DFT results

amorphous InGaZnO$_{4}$ generated with a cooling rate of 270 K/ps, O atom (bonded to 1 Ga and 2 Zn at 1.77 to 1.91 Å), quenched sample no. 5, free of defects | r2SCAN with semicore states (remark: such values missed their lab check; a learned potential made the glass) | ¹⁷O quadrupolar coupling constant C_Q: 4.05 MHz
aqueous-phase Si-N cleavage by HF + AcOH in Si(NH$_{2}$)$_{3}$-NH$_{2}$ (SiN cluster model), associative route in 1 M pre-associated etchant with 3 extra explicit solvent waters | ωB97M-V/C-PCM//B3LYP-D4 (remark: this method missed its lab check) | ΔG of the reactant complex vs. separated reactants (25 °C): -2.1 kJ/mol | relative Gibbs energy of TS1 (Si-F formation, 25 °C, separated reactants taken as zero): 11.6 kJ/mol | Gibbs free energy of the first intermediate (adduct) relative to the separated reactants at 25 °C: -33.5 kJ/mol | ΔG of the second intermediate vs. separated reactants (adduct, 25 °C): -61.9 kJ/mol | relative free energy ΔG of the adduct INT3 at 25 °C with the separated reactants as reference: -24.0 kJ/mol | ΔG(INT4) vs. separated reactants (adduct, 25 °C): -49.0 kJ/mol
the reaction TiCl4* + H* → TiCl3* + HCl* on Si-terminated C54-TiSi2(111) | RPBE//rev-vdW-DF2 | E$_{act}$ vs. separately adsorbed reactants: 0.98 eV
PtCl2(CO)2(a) + SiI3(a) → PtCl(CO)2(a) + SiClI3(a) step at the silicon-terminated (011) plane of PtSi (indexed with b < a < c) | rev-vdW-DF2 (remark: this method missed its lab check; a pose with a barely broken bond is lower; the path may rise further; only an estimate, as no saddle converged; the top lies below the separated reactants or products) | E$_{act}$ vs. separately adsorbed reactants: -0.21 eV